Task: estimate the PBEsol result for the (010) surface of Pd3AgTe (P21/m) (4.7 Å film).
Answer: electron work function 4.55 eV

Task: estimate the WC result for the (100) facet of tetragonal Ti5Zn2Al (I4/mmm, No. 139) (9.9 Å film).
Answer: electron work function 3.30 eV

Task: estimate the rev-vdW-DF2 result for the (0001) facet of rhombohedral BaPb3 (R-3m, No. 166) (22.9 Å film).
Answer: electron work function 3.28 eV

Q: What does r²SCAN give for a Sb_S center in a sheet of SnS2 (stannic sulfide) (1 in 24) (remark: doubtful)?
A: The electron work function is 6.12 eV.

Q: What does PBEsol give for the (001) facet of tetragonal HfTaGe (P4/nmm, No. 129) (14.8 Å film)?
A: The electron work function is 3.10 eV.

Task: estimate the PBEsol result for the (100) facet of tetragonal SrScIn (P4/nmm, No. 129) (7.4 Å film).
Answer: electron work function 3.27 eV

Task: estimate the r²SCAN result for the (100) facet of tetragonal TaRuRhGa (I-4m2, No. 119) (6.2 Å film).
Answer: electron work function 4.56 eV

Q: What does PBEsol give for the (100) facet of orthorhombic TaSn2 (Fddd, No. 70) (7.0 Å film)?
A: The electron work function is 4.15 eV.

Task: estimate the r²SCAN result for the (010) facet of triclinic Mg6InBi5 (P-1, No. 2) (19.6 Å film).
Answer: electron work function 4.08 eV

Task: estimate the optPBE-vdW result for a (10-10) surface slab of Pd2AuCuSn4 (about 11 Å thick).
Answer: electron work function 4.43 eV

Q: What does r²SCAN give for the (111) surface of Hf6Al2N (Fm-3m) (20.1 Å film)?
A: The electron work function is 4.27 eV.

Q: What does PBEsol give for the (110) facet of tetragonal Ru2Ni2Cu (I4/mmm, No. 139) (3.7 Å film)?
A: The electron work function is 5.06 eV.